We ran r2SCAN meta-GGA on Ti2Ta3V3 (space group Immm, No. 71) (5 GPa) and found that its distance from V to its farthest first-shell neighbor is 3.147 Å and its relative volume variation is -2.748 %.
When V3CP (space group Cmcm, No. 63) (under biaxial strain of +1% in the (001) plane) is calculated with r2SCAN meta-GGA, the distance from V to its farthest first-shell neighbor is 2.084 Å and the εzz (z normal to the (001) plane) is -0.802 %.
When Zr2TiV6Mn3 (space group Immm, No. 71) (-0.5% strain applied along the [001] axis) is calculated with r2SCAN meta-GGA, the distance from V to its farthest first-shell neighbor is 3.184 Å and the avg. transverse strain εT is 0.164 %.
We ran r2SCAN meta-GGA on Ti3VB4 (space group Cm, No. 8) (+0.75% strain applied along the [100] axis) and found that its distance from V to its farthest first-shell neighbor is 2.504 Å and its avg. transverse strain εT is -0.135 %.
We ran HSE06 hybrid DFT on SrSbVO5 (space group P-1, No. 2) and found that its distance from V to its farthest first-shell neighbor is 1.757 Å.
We ran DFT (PBEsol) on V3Se4 (space group P-1, No. 2) and found that its distance from V to its farthest first-shell neighbor is 2.794 Å.
We ran r2SCAN meta-GGA on TaNb2VN4 (space group Pmm2, No. 25) (under biaxial strain of +1% in the (001) plane) and found that its distance from V to its farthest first-shell neighbor is 2.170 Å and its εzz (z normal to the (001) plane) is -0.585 %.
We ran r2SCAN meta-GGA on CV2 (space group Pbcn, No. 60) (5 GPa) and found that its distance from V to its farthest first-shell neighbor is 2.025 Å and its relative volume variation is -1.844 %.
We ran DFT (PBEsol) on VCo5Ga6 (space group Immm, No. 71) (under biaxial strain of +2% in the (010) plane) and found that its distance from V to its farthest first-shell neighbor is 2.875 Å and its εzz (z normal to the (010) plane) is -2.603 %.
We ran HSE06 hybrid DFT on Mg2V3O8 (space group C2/m, No. 12) (under biaxial strain of +1.5% in the (001) plane) and found that its distance from V to its farthest first-shell neighbor is 2.172 Å and its εzz (z normal to the (001) plane) is -1.317 %.
When VTe3 (space group Cmcm, No. 63) (1 GPa) is calculated with r2SCAN+D3(BJ), the distance from V to its farthest first-shell neighbor is 2.900 Å and the relative volume variation is -2.261 %.
When VPd4Au3 (space group Fmmm, No. 69) is calculated with r2SCAN meta-GGA, the distance from V to its farthest first-shell neighbor is 2.846 Å.